r2SCAN predicts that GaCo$_{2}$V$_{12}$Si (space group Fm-3, No. 202) has a modulus of rigidity (G) of 104 GPa and an E-modulus of 266 GPa.
r2SCAN gives a (11-22) slab of Sc$_{2}$B$_{2}$S (space group P-6m2, No. 187) a work function Φ of 3.21 eV.
r2SCAN+rVV10 predicts that CdPo (space group F-43m, No. 216) has a bulk modulus B$_{0}$ of 37 GPa.
r2SCAN gives a (01-11) slab of K$_{6}$O (space group P-3m1, No. 164) (remark: perhaps lowered by a distortion) a surface formation energy of 0.07 J m⁻².
an index that was given by hand gives Al$_{3}$Y$_{6}$LiSe$_{14}$ (space group P3, No. 143) (gap: HSE06, wavelength: 532, pitch: 239, height: 266) (remark: with an index that was given by hand) a flat-lens zone efficiency η under 532 nm illumination of 80 %, a n$_{film}$(532 nm) of 3.00 and a film extinction coefficient at 532 nm of 0.00.
r2SCAN predicts that TiSc$_{4}$O$_{8}$ (space group Amm2, No. 38) has a formation energy of -3.73 eV per atom.
AMSET without the carriers' screening of phonons (r2SCAN's bands fitted to HSE06's, with spin-orbit coupling) gives TiZnCu$_{2}$Te$_{4}$ (space group P-42m, No. 111) (temperature: 900, bands: hse06, carriers: holes, doping: 19) a p-type Seebeck coefficient S (10¹⁹ cm⁻³, 900 K, AMSET) of 435 uV/K.
r2SCAN, intrinsic part, bands filled at 300 K predicts that ScPtTe (space group P4/nmm, No. 129) has a spin-Hall conductivity (SHC) at the r²SCAN level of 148 ħ/e S/cm and a r2SCAN spin Hall conductivity with spin polarization parallel to the spin current of 75 ħ/e S/cm.